DFT results

Sr2AuZn4Sn3 (space group C222), Cd substituting for Zn (site 2 of 3), 1 in 12; AM05; density of states within about 0.4 eV of the Fermi level: 0.335 states/eV per atom
InSe₃ (space group P1); rVV10 (remark: without LO-TO splitting); highest zone-center phonon frequency: 225 cm⁻¹
6H-BaFeO₃ (space group P6₃/mmc), Si_O (site 1 of 2), 1 in 18; AM05; density of states within about 0.4 eV of the Fermi level: 0.469 states/eV per atom; spin polarisation near the Fermi level: -32.05 %; net spin moment of the cell: 19.87 μB; largest spin moment on one atom: 3.342 μB
LaScAgGa (space group F4̄3m), neutral Vac_Ag, 32-atom cell, from the pure elements; rMS-RPBEl (remark: doubtful: it includes the strain energy of another functional's geometry); formation energy: 0.82 eV
Ti₅Pt₅Ge₂Si₃ (space group Imm2), Hf_Ti (site 1 of 3), 10% Hf; evGW0@r2SCAN; calculated widest gap near the Fermi level: 1.487 eV; calculated gap between filled and empty levels: 1.487 eV
Pt₂PdGe (space group C2/m); HSE06; calculated band gap: 0.00 eV
Zr₃Zn₃N (space group Fd3̄m); rVV10 (remark: doubtful: it includes the strain energy of another functional's geometry); formation energy: -0.76 eV per atom
Rb2AgAuH6 (space group I4/mmm), Pt substituting for Au, 1 in 4; r2SCAN; lattice constant a: 5.828 Å; lattice constant c: 9.104 Å; mean distance from the doped site to its 4 nearest neighbours: 1.666 Å; change in volume per atom: -4.214 %
Co₃Ni(100) surface (space group Pmmn), 11.9 Å film; optB88-vdW; work function: 4.88 eV
Fe₃Pt₂Ni(100) surface (space group C2/m), 6.4 Å film; PBEsol; calculated band gap: 0.00 eV
Ca₂La₃Ir₂ (space group C2/m); r2SCAN; volume: 30.4 Å³ per atom
Ti₅V₃O₁₆ (space group P1); MACE-MPA-0 (machine-learned potential); volume: 11.0 Å³ per atom
YRh₂Sn (space group P4/mmm); HSE06; density of states within about 0.4 eV of the Fermi level: 0.479 states/eV per atom
Y₈IrZn₂(110) surface (space group C2/m), 4.8 Å film; HSE06; density of states within about 0.2 eV of the Fermi level: 0.820 states/eV per atom
RaGa₂Br₆, neutral Vac_Ra in a sheet, 36-atom cell; HSE06; electron affinity: 6.33 eV
SnGe3 (space group R-3), (11-20) surface, 15.5 Å film; PBEsol; surface energy: 0.67 J/m²
GaS (space group R3̄m), Ru_S, 1 in 14; PET-OMat-S (machine-learned potential) (remark: doubtful: it includes the strain energy of another functional's geometry); substitution energy: 4.51 eV
ScPtNiGa (space group P63mc), (10-10) surface, 10.8 Å film; HISS+SOC (remark: doubtful: it includes the strain energy of another functional's geometry); surface energy: 2.06 J/m²
InGaSe₂ (space group P3m1), free-standing 2D crystal, 2 layers; r2SCAN+D3(BJ); cleavage energy: 0.26 J/m²
K₂AgAuTe₂(112̄0) surface (space group P6̄m2), 7.0 Å film; PBEsol; ionization potential: 4.49 eV
AlIn₂GaSe₂S₂ (space group Cm); r2SCAN+D3(BJ); density: 4.720 g/cm³; mean distance to the nearest neighbour: 2.439 Å; lattice constant a: 10.94 Å; lattice constant b: 3.789 Å; lattice constant c: 9.890 Å; β of the conventional cell: 109.8 °
Ni₄Fe₄CoPd₅ (space group Pm); PBEsol+DMFT; largest lasting moment of a d shell in the paramagnet: 2.524 μB; largest instantaneous moment of a d shell: 2.767 μB
SnGe (space group P21), (001) surface, 15.1 Å film, hydrogen-capped; HISS; ionization potential: 5.24 eV
MnNi2 (space group I41/amd); PBEsol (remark: without LO-TO splitting); highest zone-center phonon frequency: 309 cm⁻¹
Zr₂TiSi₂(100) surface (space group P4/mbm), 6.8 Å film; r2SCAN; surface energy: 2.46 J/m²
In3Ga5Se5S3 (space group P3m1), neutral S-on-Se antisite (site 2 of 5), 64-atom cell, from the pure elements; HSE06+D3(BJ) (remark: doubtful: it includes the strain energy of another functional's geometry); formation energy: -0.18 eV
Rh₂NiGa₃ (space group P4/mmm), neutral Vac_Rh, 24-atom cell, from the pure elements; MACE-MPA-0 (machine-learned potential); formation energy: 1.23 eV
HfZrS₂Te₂ (space group C2/m); rVV10; bulk modulus: 30 GPa
Fe₂PtNi(112̄0) surface (space group R3̄m), 7.8 Å film; HSE06; work function: 4.43 eV
Co₂GaGe₂(0001) surface (space group P3̄m1), 4.7 Å film; rMS-RPBEl (remark: doubtful: it includes the strain energy of another functional's geometry); surface energy: 1.05 J/m²
NiO2 (space group P63mc), sheet, 1 layer; r2SCAN+D3(BJ); cleavage energy: 0.35 J/m²
Fe₂NiGa (space group P4/mmm), Pt_Ni, 25% Pt; optB88-vdW; density of states within about 0.4 eV of the Fermi level: 0.740 states/eV per atom; spin polarisation near the Fermi level: -50.07 %; net spin moment of the cell: 19.78 μB; largest spin moment on one atom: 2.364 μB